Calculated properties

formula & space group & method & remark & surface energy γ [J/m2] \\
\hline
ScAgS$_{2}$ (0001) surface & R$\bar{3}$m & r2SCAN & perhaps lowered by a distortion & 0.50 \\